## Co2PtNi (space group Amm2), -1.5% biaxial strain in the (100) plane
SOGGA results
net magnetic moment μ: 1.1 μB/atom

## Al₄Co₂IrNi (space group Pmm2)
HISS results
net magnetic moment μ: 0.3 μB/atom

## CrFe₂Rh (space group I4/mmm)
WC results
remark: doubtful
net magnetic moment μ: 0.5 μB/atom

## CsMnO₄Rb₂ (space group I4̄2m)
LAK results
net magnetic moment μ: 0.2 μB/atom

## MnNi₆Sc₄Ti (space group P3̄m1)
r2SCAN results
net magnetic moment μ: 0.3 μB/atom

## CoNb₂ (space group P3̄m1), (0001) in-plane biaxial strain of -3%
r2SCAN results
net magnetic moment μ: 0.4 μB/atom

## B₂Mn₄TaTi (space group Amm2), uniaxial strain ∥ [100]: +0.8%
PBEsol results
net magnetic moment μ: 0.1 μB/atom

## TiMn2Fe5 (space group I4/mmm), at 2.5 GPa
PBEsol results
remark: doubtful
net magnetic moment μ: 0.5 μB/atom